A Bi substitutional on Al in AlGa7As8 [F-43m] (ordered phase of the alloy) was studied in hybrid DFT (HSE06), where its distance from the Bi atom to its nearest neighbour, As (charge +2) equals 2.66 Å, its displacement of the Bi atom from the lattice site (charge +2) equals 0.05 Å, its distance from the Bi atom to its nearest neighbour, As (charge +1) equals 2.71 Å, its displacement of the Bi atom from the lattice site (charge +1) equals 0.01 Å, its distance from the Bi atom to its nearest neighbour, As (charge 0) equals 2.74 Å and its displacement of the Bi atom from the lattice site (charge 0) equals 0.23 Å.